Computed values

At the PET-OMat-S (machine-learned potential) level, CaVMnP2 in I-4m2 shows a formation energy per atom of -0.81 eV per atom.